{"formula": "CCHC on Rh(111) with 4.0 preadsorbed CO per nm²", "case": "cell cross-section 1.01 nm^2", "xc": "rev-vdW-DF2", "d_min(C–Rh), adsorbate C to surface Rh [Å]": 1.93, "d_C–C of the adsorbed species [Å]": 1.45, "C–H bond length in the adsorbate [Å]": 1.10}